Computed values

r²SCAN run on CrCo5Ga4 in P4/mmm, tetragonal finished: perceptual lightness L* = 75, CIELAB red-green coordinate a* = -1, b* (CIELAB color) = -1, colour coordinate C* (CIELAB) = 1
r²SCAN run on HfNbSi2P2 in P4mm, tetragonal finished: perceptual lightness L* = 73, CIELAB red-green coordinate a* = 0.00, b* (CIELAB color) = -5, colour coordinate C* (CIELAB) = 5
r²SCAN run on CaV2Ir2 in I4/mmm, tetragonal finished: perceptual lightness L* = 75, CIELAB red-green coordinate a* = -2, b* (CIELAB color) = 8, colour coordinate C* (CIELAB) = 8
r²SCAN run on Ca2Cu5Ga5 in Pmmm, orthorhombic finished: perceptual lightness L* = 82, CIELAB red-green coordinate a* = 0.00, b* (CIELAB color) = 0.00, colour coordinate C* (CIELAB) = 0.00
r²SCAN run on CoPd6Cu in P4/mmm, tetragonal finished: perceptual lightness L* = 86, CIELAB red-green coordinate a* = 1, b* (CIELAB color) = 3, colour coordinate C* (CIELAB) = 3
r²SCAN run on ordered ZnGa1.5Al0.5 in Cmmm, orthorhombic finished: perceptual lightness L* = 95, CIELAB red-green coordinate a* = 0.00, b* (CIELAB color) = -1, colour coordinate C* (CIELAB) = 1
r²SCAN run on PtAlGe in F-43m, cubic finished: perceptual lightness L* = 70, CIELAB red-green coordinate a* = 6, b* (CIELAB color) = 5, colour coordinate C* (CIELAB) = 8
r²SCAN run on Sc3Te2S2 in C2/m, monoclinic finished: perceptual lightness L* = 62, CIELAB red-green coordinate a* = -1, b* (CIELAB color) = -1, colour coordinate C* (CIELAB) = 1